Computed values

Lu<sub>4</sub>In<sub>2</sub>C<sub>3</sub>At<sub>6</sub> [C2/m]; r2SCAN+D3(BJ); mean distance from Lu to its 3 nearest neighbours 2.512 Å; mean distance from In to its 3 nearest neighbours 2.503 Å